Simulation summary

| compound | space group | case | method | remark | result |
|---|---|---|---|---|---|
| hydroxylated monoclinic HfO2(-111), with 2.3 terminal OH, 2.3 bridging OH and 2.3 H2O per nm² | - | O atom (in C2H3O2; bonded to C; accepting 3 H bonds from O) of reacted acetic acid (split into C2H3O2 (on Hf) and H (on O)), coverage 0.76 per nm² | r2SCAN ΔSCF on r2SCAN+rVV10 geometries | its lab check passed, but had no case like this; other products may be lower | core-level O 1s binding energy (from the vacuum level of the adsorbate-free surface, calibrated to one measured line) 536.67 eV; core-level O 1s binding-energy shift (relative to the substrate's own line) 1.94 eV; initial-state part of the O 1s shift (relative to the substrate's own line) 0.78 eV; final-state (screening) part of the O 1s shift (relative to the substrate's own line) 1.16 eV |
| amorphous In-Ga-Zn oxide (In:Ga:Zn = 10:1:1) | - | In atom (bonded to 6 O; to 5 O without the defect; 2.89 Å from the defect) at interstitial H (charge +1; as a hydroxyl; nearest metals Ga at 2.4 Å, In at 2.6 Å, In at 2.9 Å, In at 3.1 Å and In at 3.3 Å) | DFT (r2SCAN) | not checked against measurements; a learned potential made the glass; includes a lasting rearrangement of the glass; without the cell's charged background, about 0.2 eV higher per unit of positive charge; with the core hole its sign may differ | initial-state In 1s binding-energy shift (relative to its element's mean in the defect-free film) -0.24 eV; initial-state In 1s binding-energy shift (relative to the same atom without the defect) -0.13 eV |
| the gas-phase ion-pair formation e⁻ + TiCpCl → TiCl⁺ + Cp⁻ + e⁻ | - | - | B2GP-PLYP-D3(BJ)//ωB97X-D3(BJ) | not checked against measurements | thermochemical threshold energy at 0 K 9.84 eV |
| amorphous Al2O3 with 7.2 OH per nm² | - | F atom (bonded to W; one of 6 alike) of intact adsorbed WF6, coverage 0.90 per nm² | r2SCAN ΔSCF on r2SCAN+rVV10 geometries | not checked against measurements; one small patch, and a learned potential made the glass; the surface is metastable, as it has a lower form; a bond of the surface opens | initial-state part of the F 1s shift (relative to F bonded to W in gaseous WF6) -1.42 eV |
| TiN | Fm3̄m, No. 225 | free-standing [100] nanowire (d = 0.59 nm), wire stoichiometry Ti₆N₆, 12 atoms in the 1D unit cell, temperature 300 K, axial current flow | PBEsol on rescaled r2SCAN geometries | not checked against measurements | ballistic conductance 4.98 G₀; ballistic conductance per cross-sectional area 1.46 ×10¹⁵ S/m²; ratio to the bulk's ballistic conductance per area 1.28; ratio to the bulk's conductivity (at the same constant relaxation time) 0.990 |
| clean (111) surface of copper | - | HfCl4 adsorbed on a full inhibitor layer of acetylacetone (enol) (bound by Hacac → C5H7O2* + ½ H2; 2.7 per nm²), less one molecule per cell,, 1.48 nm² supercell | transition-state theory on rev-vdW-DF2//r2SCAN+rVV10 | not checked against measurements; its electronic state is in doubt; the inhibitors move aside, over an unknown barrier; with estimated vibrations | Arrhenius activation energy of molecular desorption (250 °C) 1.83 eV; log10 of the rate constant of molecular desorption in s⁻¹ (150 °C) -5.0; log10 of the rate constant of molecular desorption in s⁻¹ (250 °C) -0.8; log10 of the rate constant of molecular desorption in s⁻¹ (350 °C) 2.0 |
| gas-phase dissociative electron attachment e⁻ + Hf(NMe2)(OH)2 → Hf(NMe2)(OH) + OH⁻ | - | - | CCSD(T)//ωB97X-D3(BJ) | not checked against measurements | thermochemical threshold energy at 0 K 3.61 eV |
| amorphous InGaZnO4 of low density (4.75 g/cm³) | - | H atom (neighbours In at 2.03 Å (which has 5 O), In at 2.07 Å (5 O), In at 2.35 Å (4 O); nearest O at 2.64 and 2.70 Å) at an O vacancy holding one H (charge +1; as H on metal; the missing O was bonded to 3 In; nearest metals In at 2.0 Å, In at 2.2 Å, In at 2.3 Å, Ga at 3.2 Å and Zn at 3.6 Å) | LAK on r2SCAN geometries | such values missed their lab check, which had only other elements; a learned potential made the glass | quadrupole coupling C_Q of ²H 0.030 MHz; field-gradient asymmetry η 0.45 |
| elementary step Al(CH₃)Cl* + * → AlCl* + CH₃* on Mo(321) | - | - | r2SCAN+rVV10//rev-vdW-DF2 | the same calculation in rev-vdW-DF2 missed its lab check | activation barrier from the adsorbed reactant 0.20 eV |
| charge-compensated Mo-doped polar orthorhombic Hf₀.₅Zr₀.₅O₂ (Pca2_1) with Mo on 12.5% and vacancies on 6.25% of the cation sites | - | zero external stress, one Zr₁₄Hf₁₂Mo₄O₆₄ SQS supercell, one domain, index 1 for the long axis and 3 for the polar axis, pointing along P relative to fluorite | r2SCAN+rVV10 | not checked against measurements; functionals disagree widely | piezoelectric constant d33,f of a clamped film (along c) -3.94 pm/V |
| reaction Al(CH3)3* → Al(CH3)2* + CH3* on Al-terminated RuAl(100) precovered with 1.9 tmm per nm² | - | 1.07 nm² cell, tmm: trimethylenemethane | harmonic transition-state theory on rev-vdW-DF2 | this method missed its lab check on clean surfaces' barriers; may be too fast, as any rise to the separated fragments isn't counted | log10 of the forward rate constant in s⁻¹ (200 °C) 1.2; log10 of the forward rate constant in s⁻¹ (300 °C) 3.3; log10 of the forward rate constant in s⁻¹ (400 °C) 4.7; log10 of the reaction probability per collision from the gas (300 °C, if the layer doesn't block it) -3.4 |
| initially bare Si0.5Ge0.5(100), with buckled dimers (p(2×2)), after adsorbing 0.8 HF per nm² | - | reaction HF(g) → HF(surface, split or whole), 1.23 nm² surface cell | RPBE//r2SCAN+rVV10 | r2SCAN+rVV10 missed its lab check on metals; one random arrangement of the alloy | mean reaction energy (from zero up to this coverage) -1.95 eV |